{"formula": "CsGdCdSe3", "sg": "Cmcm", "xc": "r2SCAN", "formation enthalpy [eV atom⁻¹]": -1.60}
{"formula": "Na2CdSiS4", "sg": "I-42m", "xc": "LDA", "remark": "doubtful: it includes the strain energy of another functional's geometry", "formation enthalpy [eV atom⁻¹]": -0.94}
{"formula": "CaTeO4", "sg": "I41/a", "xc": "PBEsol", "remark": "doubtful", "formation enthalpy [eV atom⁻¹]": -1.84}
{"formula": "BiN2F5", "sg": "Immm", "xc": "r2SCAN+D3(BJ)", "formation enthalpy [eV atom⁻¹]": -1.44}
{"formula": "1T-tantalum disulphide", "experimental value": "TaS2 (phase not stated): formation enthalpy -354 kJ/mol (298.15 K)", "xc": "LDA", "formation enthalpy [eV atom⁻¹]": -1.20}
{"formula": "Sn3Ge7Si2", "sg": "Cm", "xc": "optB88-vdW", "formation enthalpy [eV atom⁻¹]": 0.09}
{"formula": "ZnCu7", "sg": "Fm-3m", "xc": "BEEF-vdW", "formation enthalpy [eV atom⁻¹]": -0.03}
{"formula": "BAl4P4As", "sg": "R3m", "xc": "r2SCAN", "formation enthalpy [eV atom⁻¹]": -0.48}
{"formula": "CuGa4AlTe8", "sg": "P-42m", "xc": "rVV10", "remark": "doubtful: it includes the strain energy of another functional's geometry", "formation enthalpy [eV atom⁻¹]": -0.28}
{"formula": "BaPbBr", "sg": "R-3m", "xc": "rev-vdW-DF2", "formation enthalpy [eV atom⁻¹]": -1.46}
{"formula": "C10H2F4O2S", "sg": "P-1", "xc": "r2SCAN+D4", "remark": "doubtful: it includes the strain energy of another functional's geometry", "formation enthalpy [eV atom⁻¹]": -0.48}
{"formula": "ScTi2VO6", "sg": "R3", "case": "ordered R3 structure with 62% unlike-atom pairs", "xc": "PBEsol", "remark": "doubtful", "formation enthalpy [eV atom⁻¹]": -3.00}
{"formula": "Nb4Ge4BiSb3", "sg": "I4mm", "xc": "PBEsol", "formation enthalpy [eV atom⁻¹]": -0.36}
{"formula": "Pt2RhAl3", "sg": "P4/mmm", "xc": "PBEsol", "formation enthalpy [eV atom⁻¹]": -0.98}
{"formula": "Mn2Fe2Pt3", "sg": "Imm2", "xc": "MACE-MPA-0 (machine-learned potential)", "formation enthalpy [eV atom⁻¹]": -0.07}
{"formula": "PdAu2In6", "sg": "C2/c", "xc": "r2SCAN", "formation enthalpy [eV atom⁻¹]": -0.37}
{"formula": "Pt5Sn2", "sg": "P4/mmm", "xc": "PET-OMat-S (machine-learned potential)", "formation enthalpy [eV atom⁻¹]": -0.36}
{"formula": "YScCS", "sg": "P63mc", "xc": "OFR2", "formation enthalpy [eV atom⁻¹]": -1.48}
{"formula": "ordered Hf0.2Ti0.8Te2", "sg": "P-3m1", "xc": "PET-MAD-S 1.6 (machine-learned potential)", "remark": "doubtful: it includes the strain energy of another functional's geometry", "formation enthalpy [eV atom⁻¹]": -0.86}
{"formula": "In4AlP2As3", "sg": "R3m", "xc": "AM05", "remark": "doubtful: it includes the strain energy of another functional's geometry", "formation enthalpy [eV atom⁻¹]": -0.24}
{"formula": "Hg3Be4S3Te4", "sg": "R3m", "xc": "PBEsol", "formation enthalpy [eV atom⁻¹]": -0.27}
{"formula": "Rh7Ni5", "sg": "Pmm2", "xc": "r2SCAN", "remark": "doubtful: it includes the strain energy of another functional's geometry", "formation enthalpy [eV atom⁻¹]": 0.05}
{"formula": "SrCu2S4", "sg": "I41/a", "xc": "r2SCAN", "formation enthalpy [eV atom⁻¹]": -0.74}
{"formula": "Sr4Ni3As", "sg": "Pmm2", "xc": "r2SCAN+rVV10", "formation enthalpy [eV atom⁻¹]": -0.30}